PBEsol predicts that Cs2LiOsC6N6 in #225 has a heat of formation of -0.12 eV atom⁻¹.
PET-OMat-S (machine-learned potential) predicts that YCr2Ge2 in #139 has a heat of formation of -0.34 eV atom⁻¹.
PBEsol gives Ti10FeCo in I4/mmm a heat of formation of -0.11 eV atom⁻¹.
PBEsol gives Mn3Fe6Co2Ni4 in #2 (remark: doubtful) a heat of formation of 0.01 eV atom⁻¹.
PET-MAD-S 1.6 (machine-learned potential) predicts that TiWPt2Al4 in #25 has a heat of formation of -0.53 eV atom⁻¹.
r2SCAN gives TiSn2 in #70 a heat of formation of -0.22 eV atom⁻¹.
MS2 predicts that LaAuSe2 in #7 (remark: doubtful: it includes the strain energy of another functional's geometry) has a heat of formation of -1.21 eV atom⁻¹.
BEEF-vdW gives Co3Pt in #139 (remark: doubtful: it includes the strain energy of another functional's geometry) a heat of formation of -0.02 eV atom⁻¹.